At the r2SCAN level, Ta3Nb4Mn (110) (space group P4/mmm, tetragonal) (film 11.3 angstroms in thickness) (remark: doubtful: the cells may be in different spin or electronic states, so their differences needn't come from the stated change) shows a density of states within about 0.2 eV of the Fermi level of 1.110 states/eV per atom.
At the MS-PBEl level, a film with its surfaces parallel to the (010) planes of Au3In2Sn (approximately 8 Å thick, indexed in the unit cell of the ordered structure) (remark: doubtful) shows a density of states within about 0.2 eV of the Fermi level of 0.395 states/eV per atom.
At the HSE06 level, SnTe3 (101) (space group P4/nmm, tetragonal) (film 8.3 angstroms in thickness) (remark: doubtful) shows a density of states within about 0.2 eV of the Fermi level of 0.248 states/eV per atom.
At the HSE06 level, RhNi3Si2 (010) (space group Pmc2_1, orthorhombic) (film 20.7 angstroms in thickness) shows a density of states within about 0.2 eV of the Fermi level of 0.183 states/eV per atom.
According to r2SCAN, BaCuGe3 (100) (space group I4mm, tetragonal) (film 9.0 angstroms in thickness) (remark: doubtful) has a density of states within about 0.2 eV of the Fermi level of 0.310 states/eV per atom.
At the r2SCAN level, NbRh (110) (space group P2_1/m, monoclinic) (film 9.5 angstroms in thickness) shows a density of states within about 0.2 eV of the Fermi level of 0.889 states/eV per atom.
According to r2SCAN, a film with its surfaces parallel to the (010) planes of Sc3In2Se6 (≈12-Å-thick layer with the outermost In substituted by Al, indices in the ordered crystal's lattice basis) has a density of states within about 0.2 eV of the Fermi level of 0.268 states/eV per atom.
At the HSE06 level, PtAg2Cu3 (110) (space group Pmmm, orthorhombic) (film 6.6 angstroms in thickness) shows a density of states within about 0.2 eV of the Fermi level of 0.244 states/eV per atom.